| compound | case | method | remark | isotropic ⁷³Ge hyperfine coupling a [MHz] | axial ⁷³Ge hyperfine coupling b (A∥ = a + 2b) [MHz] |
|---|---|---|---|---|---|
| quartz-type germanium dioxide | Hf dopant on a Ge site (Hf(Ge)), charge +1, spin 1/2, about C1 symmetry, nucleus: Ge with 4 O at 1.72 to 1.74 Å, 4.33 Å from the atom with the most spin | PBEsol on HSE06 geometries | the isotropic part lacks core polarization | 2.31 | -0.03 |